DFT results

[r2SCAN] Ni8 Pd1 Pt1 (space group P4/m): heat of formation = 0.0 eV per atom